Computed values

formula	space group	system	theory	result
Ti4ZnRh	P4/nmm, No. 129	at 4 GPa	BLYP	theoretical band gap 0.00 eV
AlGeNO2	Imma, No. 74	-	r2SCAN+rVV10	volume 9.3 Å³ per atom